First-principles data

crystal & space group & method & magnetic moment [μB per atom] \\
\hline
Sc7Ge2N10 & P-3m1 & r2SCAN & 0.00 \\
monoclinic PbSr2SbO6 & P21/c & r2SCAN+rVV10 & 0.00 \\
monoclinic BeBO3 & P21/c & r2SCAN & 0.00 \\
orthorhombic NiCo2Fe3Si2 & Amm2 & r2SCAN & 1.36 \\
monoclinic Ir3AgS6 & C2/m & HSE06 & 0.00 \\
Mn3NTe & Pm-3m & r2SCAN & 0.00 \\
LiHf3N4 & I-43m & r2SCAN & 0.00 \\
orthorhombic MnNa2O2 & Immm & r2SCAN & 0.00 \\